DFT results

- orthorhombic Sr₃MgGe₂ (Ibam): r2SCAN meta-GGA hole mass parallel to the c-axis 0.58 m_0, m*h,a 0.64 m_0, mh* along b 1.8 m_0
- monoclinic Li₂CuPa₂S₆ (C2/m): r2SCAN meta-GGA valence-band hole effective mass at an angle of 7° to the reciprocal axis a* 39 m_0